Relaxed structures from a DFT study of interstitial Zn at the Frank partial of vacancy type in Si (Fd-3m)

They can include metastable forms and reference structures, such as a clean host or a free molecule. Learned potentials proposed many of the starting structures, and made any amorphous part.

The defect in the dipole's cell (Si616Zn, charge +1, net moment 1 μB), relaxed in r2SCAN:
617
Lattice="21.269 -20.057 -2.2998 19.0102 20.057 1.6686 0 0 15.3992" pbc="T T T"
Si 31.863 -7.091 -0.562
Si 34.041 -6.091 -0.598
Si 34.06 -3.704 -0.63
Si 29.557 -3.318 -0.648
Si 36.281 -2.803 -0.625
Si 29.71 -10.619 -0.451
Si 22.986 -13.396 -0.362
Si 23.014 -11.046 -0.367
Si 25.243 -10.187 -0.397
Si 25.269 -7.834 -0.398
Si 20.739 -7.293 -0.359
Si 27.46 -6.862 -0.441
Si 20.73 -4.987 -0.354
Si 27.472 -4.503 -0.434
Si 22.932 -4.215 -0.364
Si 18.6 -1.137 -0.368
Si 18.428 -17.284 -0.337
Si 20.702 -16.53 -0.346
Si 20.73 -14.18 -0.34
Si 16.2 -13.281 -0.301
Si 16.206 -10.926 -0.293
Si 18.487 -10.326 -0.329
Si 18.499 -8.01 -0.338
Si 14.017 -6.87 -0.293
Si 14.034 -4.538 -0.33
Si 16.341 -4.167 -0.345
Si 22.752 -1.933 -0.295
Si 11.754 -9.693 -0.192
Si 11.726 -7.308 -0.162
Si 24.864 -1.111 -0.234
Si 7.349 -6.037 -0.083
Si 24.851 1.158 -0.106
Si 7.385 -3.625 -0.042
Si 9.656 -2.88 -0.047
Si 2.813 -0.383 0.043
Si 27.15 1.391 -0.002
Si 7.307 0.437 0.13
Si 9.543 -0.349 0.242
Si 30.818 -0.364 0.996
Zn 29.456 1.557 1.117
Si 33.103 -0.553 1.191
Si 30.727 -3.947 1.321
Si 32.953 -2.969 1.314
Si 13.181 -1.365 1.274
Si 39.697 -0.385 1.303
Si 37.45 0.387 1.279
Si 30.72 -6.37 1.368
Si 15.459 -1.139 1.431
Si 30.59 3.551 1.443
Si 32.93 3.729 1.375
Si 32.939 6.139 1.413
Si 26.362 -13.271 1.536
Si 26.388 -10.898 1.524
Si 28.572 -9.909 1.483
Si 28.607 -7.526 1.476
Si 24.116 -7.157 1.536
Si 26.311 -3.911 1.527
Si 15.437 1.125 1.528
Si 28.533 7.422 1.501
Si 28.506 9.794 1.525
Si 21.852 -17.292 1.576
Si 24.111 -16.495 1.568
Si 17.309 -14.12 1.615
Si 24.132 -14.134 1.56
Si 19.588 -13.426 1.59
Si 19.615 -11.086 1.591
Si 21.869 -10.324 1.564
Si 15.113 -10.072 1.642
Si 21.888 -7.991 1.562
Si 15.108 -7.731 1.627
Si 17.399 -7.234 1.591
Si 17.42 -4.937 1.581
Si 24.112 -4.829 1.552
Si 19.639 -4.224 1.575
Si 12.963 -3.65 1.594
Si 19.613 -1.919 1.566
Si 21.756 -1.147 1.629
Si 17.546 1.946 1.604
Si 26.24 4.594 1.65
Si 26.255 6.931 1.615
Si 24.072 10.989 1.617
Si 24.087 13.35 1.626
Si 12.839 -10.61 1.717
Si 26.04 -1.624 1.692
Si 21.716 1.154 1.677
Si 17.358 4.223 1.679
Si 23.94 4.204 1.664
Si 12.773 4.409 1.738
Si 19.556 5.005 1.67
Si 19.544 7.311 1.676
Si 14.989 7.793 1.713
Si 21.78 8.043 1.657
Si 15.022 10.151 1.713
Si 21.794 10.362 1.65
Si 17.247 11.034 1.685
Si 17.277 13.386 1.681
Si 19.53 14.183 1.662
Si 19.558 16.533 1.668
Si 21.83 17.291 1.661
Si 8.404 -6.972 1.828
Si 10.652 -6.356 1.789
Si 10.658 -3.94 1.837
Si 23.859 1.932 1.796
Si 12.8 6.785 1.752
Si 10.564 10.567 1.764
Si 3.97 -3.55 1.911
Si 6.24 -2.797 1.9
Si 3.987 2.796 1.943
Si 10.69 3.137 1.931
Si 6.224 3.653 1.934
Si 6.233 6.044 1.908
Si 8.414 7.037 1.875
Si 6.189 -0.387 2.03
Si 3.951 0.405 1.979
Si 27.684 0.033 2.078
Si 10.564 0.676 2.224
Si 29.707 -0.889 2.971
Si 12.607 -0.118 3.142
Si 36.282 -2.804 3.23
Si 36.321 -0.406 3.197
Si 34.087 0.392 3.155
Si 31.861 -7.089 3.296
Si 34.041 -6.094 3.27
Si 34.063 -3.709 3.256
Si 29.555 -3.306 3.274
Si 34.019 2.818 3.279
Si 36.291 3.568 3.261
Si 29.71 -10.618 3.403
Si 27.46 -6.856 3.416
Si 27.474 -4.495 3.443
Si 16.457 -1.899 3.376
Si 14.229 1.579 3.447
Si 31.869 7.066 3.362
Si 18.429 -17.281 3.512
Si 20.702 -16.528 3.503
Si 20.731 -14.179 3.51
Si 22.987 -13.395 3.489
Si 16.179 -13.317 3.55
Si 23.015 -11.045 3.485
Si 18.476 -10.34 3.522
Si 25.244 -10.185 3.455
Si 18.493 -8.021 3.513
Si 25.271 -7.831 3.456
Si 20.734 -7.299 3.492
Si 20.728 -4.992 3.497
Si 14.034 -4.537 3.521
Si 16.341 -4.167 3.505
Si 22.93 -4.218 3.488
Si 18.6 -1.137 3.481
Si 18.556 1.162 3.531
Si 29.58 4.213 3.458
Si 29.592 6.57 3.46
Si 25.166 7.788 3.549
Si 25.163 10.132 3.536
Si 27.431 10.705 3.472
Si 16.193 -10.953 3.557
Si 14.017 -6.869 3.558
Si 22.765 -1.935 3.554
Si 24.876 -1.107 3.63
Si 20.699 1.937 3.594
Si 27.311 3.711 3.576
Si 13.974 3.862 3.638
Si 20.65 4.243 3.592
Si 16.163 4.813 3.614
Si 22.863 4.97 3.591
Si 16.157 7.138 3.63
Si 22.881 7.268 3.58
Si 18.381 7.991 3.606
Si 18.398 10.323 3.606
Si 13.88 10.865 3.644
Si 20.65 11.098 3.581
Si 13.909 13.24 3.633
Si 20.676 13.437 3.583
Si 16.132 14.125 3.609
Si 22.951 14.145 3.559
Si 16.154 16.489 3.602
Si 18.409 17.294 3.595
Si 11.754 -9.692 3.662
Si 11.727 -7.308 3.689
Si 24.874 1.163 3.729
Si 11.664 7.474 3.69
Si 11.702 9.861 3.685
Si 7.348 -6.037 3.77
Si 7.384 -3.624 3.808
Si 9.656 -2.88 3.803
Si 9.544 3.883 3.85
Si 9.556 6.31 3.8
Si 2.812 -0.383 3.892
Si 0.565 0.388 3.868
Si 27.162 1.4 3.894
Si 7.36 2.871 3.862
Si 7.307 0.438 3.98
Si 9.544 -0.348 4.093
Si 30.733 0.325 4.887
Si 32.964 -0.453 5.04
Si 13.181 -1.364 5.124
Si 37.454 0.39 5.132
Si 30.726 -6.373 5.231
Si 30.742 -3.955 5.194
Si 32.908 -2.898 5.154
Si 39.699 -0.385 5.155
Si 30.608 2.932 5.206
Si 32.88 3.663 5.219
Si 28.573 -9.905 5.336
Si 28.609 -7.52 5.332
Si 15.46 -1.14 5.28
Si 32.913 6.088 5.261
Si 21.852 -17.291 5.426
Si 24.111 -16.494 5.419
Si 24.133 -14.133 5.411
Si 19.587 -13.426 5.44
Si 26.363 -13.268 5.387
Si 19.615 -11.087 5.441
Si 26.389 -10.895 5.375
Si 21.869 -10.322 5.414
Si 21.889 -7.99 5.413
Si 17.392 -7.242 5.441
Si 24.116 -7.15 5.388
Si 17.415 -4.944 5.43
Si 24.113 -4.821 5.406
Si 19.634 -4.229 5.424
Si 26.301 -3.877 5.386
Si 12.963 -3.649 5.444
Si 19.613 -1.924 5.413
Si 15.44 1.125 5.375
Si 28.523 7.449 5.394
Si 28.502 9.812 5.398
Si 17.309 -14.126 5.466
Si 15.102 -10.09 5.49
Si 15.102 -7.745 5.476
Si 21.757 -1.151 5.476
Si 21.716 1.149 5.525
Si 17.549 1.945 5.452
Si 17.359 4.222 5.528
Si 23.939 4.194 5.516
Si 26.238 4.583 5.505
Si 19.557 5.004 5.521
Si 26.253 6.922 5.47
Si 19.544 7.31 5.526
Si 21.779 8.042 5.509
Si 21.793 10.361 5.501
Si 17.246 11.034 5.535
Si 24.072 10.988 5.469
Si 24.087 13.349 5.476
Si 17.276 13.386 5.532
Si 19.529 14.183 5.512
Si 19.558 16.533 5.518
Si 21.829 17.291 5.511
Si 12.828 -10.636 5.565
Si 10.652 -6.356 5.64
Si 26.081 -1.582 5.555
Si 23.859 1.92 5.632
Si 12.773 4.409 5.588
Si 12.8 6.785 5.603
Si 14.989 7.793 5.563
Si 15.021 10.152 5.565
Si 10.564 10.568 5.618
Si 8.402 -6.966 5.685
Si 10.658 -3.94 5.686
Si 6.238 -2.793 5.748
Si 8.414 7.038 5.727
Si 3.969 -3.549 5.761
Si 3.949 0.406 5.83
Si 3.986 2.797 5.794
Si 10.69 3.138 5.781
Si 6.223 3.653 5.785
Si 6.233 6.044 5.759
Si 6.188 -0.385 5.879
Si 27.693 0.125 5.876
Si 10.566 0.677 6.074
Si 29.729 -0.686 6.78
Si 36.311 -0.403 7.04
Si 12.609 -0.116 6.992
Si 34.074 0.396 6.99
Si 34.036 -6.068 7.112
Si 34.044 -3.67 7.087
Si 29.587 -3.162 7.086
Si 36.276 -2.798 7.076
Si 34.019 2.814 7.124
Si 36.29 3.566 7.112
Si 31.866 -7.089 7.151
Si 16.456 -1.902 7.224
Si 29.614 3.983 7.19
Si 29.613 6.414 7.245
Si 31.859 7.031 7.204
Si 22.988 -13.39 7.339
Si 23.02 -11.039 7.334
Si 29.711 -10.617 7.254
Si 25.249 -10.17 7.304
Si 25.283 -7.812 7.305
Si 20.729 -7.304 7.342
Si 27.474 -6.812 7.265
Si 20.721 -4.997 7.347
Si 27.506 -4.433 7.281
Si 22.921 -4.223 7.339
Si 18.599 -1.14 7.328
Si 14.233 1.579 7.296
Si 27.428 10.712 7.333
Si 18.427 -17.281 7.363
Si 20.702 -16.528 7.354
Si 20.731 -14.177 7.36
Si 16.175 -13.322 7.399
Si 16.19 -10.959 7.406
Si 18.472 -10.344 7.371
Si 18.489 -8.025 7.363
Si 14.013 -6.877 7.406
Si 14.031 -4.543 7.369
Si 16.338 -4.171 7.353
Si 22.756 -1.943 7.405
Si 18.556 1.16 7.379
Si 20.699 1.933 7.442
Si 27.313 3.679 7.425
Si 20.65 4.239 7.442
Si 22.863 4.964 7.441
Si 22.88 7.263 7.431
Si 25.165 7.782 7.4
Si 25.163 10.128 7.387
Si 20.648 11.099 7.43
Si 20.676 13.437 7.432
Si 22.95 14.146 7.408
Si 18.409 17.295 7.447
Si 11.752 -9.705 7.507
Si 11.722 -7.317 7.537
Si 24.864 -1.121 7.473
Si 13.975 3.86 7.487
Si 16.163 4.811 7.463
Si 16.158 7.137 7.48
Si 11.664 7.474 7.541
Si 18.381 7.99 7.455
Si 11.702 9.86 7.537
Si 18.398 10.323 7.455
Si 13.882 10.862 7.499
Si 13.912 13.234 7.492
Si 16.132 14.125 7.461
Si 16.155 16.489 7.455
Si 7.345 -6.025 7.617
Si 24.842 1.146 7.58
Si 7.383 -3.617 7.657
Si 9.656 -2.878 7.652
Si 2.812 -0.382 7.743
Si 0.565 0.389 7.72
Si 27.119 1.385 7.739
Si 7.36 2.87 7.713
Si 9.544 3.882 7.7
Si 9.556 6.309 7.651
Si 7.307 0.438 7.83
Si 9.544 -0.348 7.942
Si 30.734 0.356 8.769
Si 32.964 -0.438 8.891
Si 30.732 -3.908 9.016
Si 32.909 -2.88 9.007
Si 13.183 -1.365 8.972
Si 39.694 -0.384 9.004
Si 37.445 0.39 8.979
Si 30.719 -6.343 9.066
Si 15.461 -1.14 9.129
Si 30.61 2.908 9.075
Si 32.878 3.654 9.067
Si 32.911 6.076 9.11
Si 26.363 -13.266 9.236
Si 26.391 -10.891 9.223
Si 28.573 -9.897 9.182
Si 28.611 -7.508 9.175
Si 24.117 -7.147 9.236
Si 26.306 -3.872 9.227
Si 15.442 1.124 9.226
Si 28.544 7.365 9.194
Si 28.512 9.758 9.222
Si 21.851 -17.291 9.276
Si 24.111 -16.493 9.269
Si 17.308 -14.126 9.316
Si 24.133 -14.131 9.26
Si 19.586 -13.426 9.289
Si 19.614 -11.087 9.29
Si 21.869 -10.322 9.263
Si 15.101 -10.091 9.339
Si 21.889 -7.99 9.261
Si 15.1 -7.747 9.325
Si 17.39 -7.243 9.29
Si 17.412 -4.946 9.279
Si 24.117 -4.82 9.251
Si 19.63 -4.231 9.273
Si 12.963 -3.65 9.292
Si 19.607 -1.925 9.263
Si 21.749 -1.153 9.324
Si 17.552 1.944 9.303
Si 26.247 4.572 9.349
Si 26.258 6.909 9.316
Si 21.792 10.361 9.35
Si 24.069 10.989 9.316
Si 24.086 13.351 9.324
Si 12.827 -10.637 9.414
Si 26.069 -1.583 9.404
Si 21.704 1.147 9.38
Si 17.358 4.22 9.378
Si 23.945 4.185 9.362
Si 12.774 4.406 9.437
Si 19.555 5.002 9.369
Si 19.542 7.309 9.375
Si 14.99 7.791 9.414
Si 21.777 8.042 9.356
Si 15.024 10.148 9.417
Si 17.247 11.034 9.386
Si 17.278 13.386 9.382
Si 19.53 14.184 9.362
Si 19.558 16.534 9.369
Si 21.83 17.292 9.361
Si 8.402 -6.967 9.517
Si 10.651 -6.357 9.486
Si 10.658 -3.94 9.535
Si 23.846 1.913 9.485
Si 12.802 6.78 9.451
Si 10.566 10.568 9.471
Si 3.97 -3.549 9.61
Si 6.239 -2.794 9.6
Si 3.986 2.797 9.644
Si 10.691 3.135 9.631
Si 6.223 3.653 9.635
Si 6.234 6.045 9.609
Si 8.415 7.038 9.577
Si 6.189 -0.385 9.73
Si 27.686 0.119 9.714
Si 3.951 0.406 9.679
Si 10.566 0.675 9.924
Si 29.718 -0.692 10.634
Si 12.609 -0.119 10.841
Si 34.072 0.396 10.844
Si 34.045 -3.67 10.934
Si 29.587 -3.169 10.934
Si 36.276 -2.798 10.927
Si 36.31 -0.403 10.893
Si 31.869 -7.093 10.977
Si 34.036 -6.069 10.958
Si 34.017 2.814 10.976
Si 36.288 3.565 10.964
Si 29.712 -10.619 11.097
Si 27.475 -6.814 11.111
Si 27.504 -4.436 11.125
Si 16.456 -1.9 11.075
Si 14.232 1.578 11.145
Si 29.614 3.981 11.052
Si 29.613 6.412 11.094
Si 31.858 7.029 11.05
Si 27.428 10.711 11.148
Si 18.426 -17.28 11.214
Si 20.701 -16.527 11.205
Si 20.732 -14.177 11.209
Si 22.989 -13.39 11.188
Si 16.176 -13.319 11.249
Si 23.02 -11.038 11.182
Si 18.473 -10.343 11.22
Si 25.25 -10.171 11.153
Si 18.489 -8.024 11.211
Si 25.283 -7.812 11.152
Si 20.729 -7.304 11.19
Si 20.72 -4.998 11.194
Si 14.033 -4.538 11.219
Si 16.34 -4.168 11.204
Si 22.92 -4.225 11.182
Si 18.599 -1.138 11.179
Si 18.555 1.161 11.235
Si 25.164 7.785 11.239
Si 25.163 10.131 11.23
Si 16.19 -10.956 11.256
Si 14.015 -6.87 11.254
Si 22.747 -1.945 11.253
Si 24.853 -1.124 11.319
Si 20.698 1.935 11.299
Si 27.314 3.671 11.276
Si 13.975 3.859 11.338
Si 20.649 4.24 11.29
Si 16.164 4.809 11.313
Si 22.863 4.965 11.282
Si 16.159 7.134 11.33
Si 22.88 7.264 11.276
Si 18.381 7.989 11.305
Si 18.399 10.322 11.305
Si 13.881 10.868 11.344
Si 20.649 11.098 11.28
Si 13.909 13.246 11.332
Si 20.676 13.437 11.282
Si 16.132 14.127 11.309
Si 22.951 14.145 11.258
Si 16.151 16.492 11.302
Si 18.407 17.296 11.295
Si 11.752 -9.695 11.353
Si 11.725 -7.31 11.385
Si 24.842 1.142 11.43
Si 11.667 7.468 11.388
Si 11.708 9.852 11.383
Si 7.349 -6.038 11.464
Si 7.385 -3.625 11.506
Si 9.657 -2.881 11.502
Si 9.545 3.88 11.549
Si 9.558 6.306 11.499
Si 2.812 -0.383 11.591
Si 0.565 0.39 11.566
Si 27.121 1.374 11.583
Si 7.361 2.87 11.562
Si 7.308 0.437 11.68
Si 9.544 -0.349 11.791
Si 30.718 0.325 12.631
Si 32.958 -0.452 12.739
Si 30.747 -3.966 12.838
Si 13.182 -1.365 12.824
Si 37.455 0.391 12.825
Si 30.731 -6.382 12.901
Si 32.908 -2.898 12.86
Si 39.7 -0.385 12.851
Si 32.876 3.658 12.919
Si 28.573 -9.908 13.027
Si 28.611 -7.523 13.018
Si 15.46 -1.14 12.98
Si 30.604 2.928 12.955
Si 32.909 6.084 12.961
Si 28.524 7.443 13
Si 21.852 -17.292 13.125
Si 24.111 -16.495 13.118
Si 24.132 -14.134 13.109
Si 19.588 -13.426 13.138
Si 26.362 -13.269 13.084
Si 19.615 -11.086 13.139
Si 26.389 -10.896 13.071
Si 21.87 -10.323 13.112
Si 21.888 -7.99 13.109
Si 17.396 -7.236 13.139
Si 24.115 -7.153 13.084
Si 17.417 -4.939 13.129
Si 24.109 -4.825 13.096
Si 19.637 -4.225 13.123
Si 26.297 -3.888 13.071
Si 12.963 -3.65 13.143
Si 19.609 -1.92 13.114
Si 15.438 1.124 13.077
Si 28.501 9.808 13.051
Si 17.309 -14.121 13.166
Si 15.109 -10.076 13.187
Si 15.105 -7.734 13.174
Si 26.055 -1.599 13.245
Si 21.751 -1.149 13.174
Si 21.714 1.151 13.236
Si 17.547 1.944 13.154
Si 17.359 4.221 13.228
Si 23.94 4.198 13.209
Si 26.238 4.593 13.181
Si 19.557 5.004 13.219
Si 26.254 6.93 13.159
Si 19.544 7.31 13.225
Si 21.78 8.042 13.204
Si 21.794 10.361 13.199
Si 17.247 11.034 13.234
Si 24.072 10.989 13.164
Si 24.087 13.349 13.174
Si 17.277 13.386 13.23
Si 19.53 14.183 13.211
Si 19.558 16.534 13.217
Si 21.83 17.291 13.21
Si 12.835 -10.616 13.261
Si 10.652 -6.356 13.336
Si 23.859 1.925 13.335
Si 12.774 4.406 13.287
Si 12.802 6.781 13.302
Si 14.99 7.791 13.261
Si 15.024 10.149 13.261
Si 10.567 10.565 13.308
Si 8.404 -6.972 13.374
Si 10.658 -3.941 13.385
Si 6.24 -2.797 13.448
Si 8.415 7.037 13.423
Si 3.97 -3.55 13.46
Si 3.951 0.405 13.528
Si 3.987 2.796 13.493
Si 10.69 3.136 13.481
Si 6.224 3.653 13.483
Si 6.234 6.044 13.457
Si 6.189 -0.387 13.579
Si 27.688 0.083 13.555
Si 10.565 0.674 13.774
Si 29.693 -0.92 14.383
Si 36.321 -0.404 14.734
Si 12.607 -0.119 14.692
Si 34.085 0.392 14.678
Si 34.011 2.817 14.827
Si 36.286 3.567 14.818
Si 29.579 4.19 14.834
Si 16.457 -1.899 14.926
Si 29.586 6.556 14.9
Si 31.864 7.056 14.896
Si 14.229 1.578 14.997
Si 27.431 10.705 15.01
Si 18.552 1.162 15.083
Si 20.694 1.937 15.147
Si 27.307 3.726 15.115
Si 20.65 4.243 15.141
Si 22.864 4.97 15.135
Si 22.881 7.268 15.127
Si 25.166 7.79 15.092
Si 25.163 10.133 15.082
Si 20.65 11.098 15.129
Si 20.677 13.437 15.131
Si 22.952 14.145 15.108
Si 16.154 16.489 15.149
Si 18.409 17.295 15.144
Si 13.975 3.861 15.188
Si 16.163 4.812 15.163
Si 16.158 7.138 15.179
Si 11.664 7.473 15.238
Si 18.382 7.99 15.155
Si 11.703 9.86 15.231
Si 18.399 10.323 15.155
Si 13.882 10.862 15.189
Si 13.912 13.236 15.174
Si 16.133 14.125 15.158
Si 9.556 6.309 15.348
Si 0.565 0.389 15.417
Si 7.36 2.87 15.411
Si 9.544 3.881 15.399
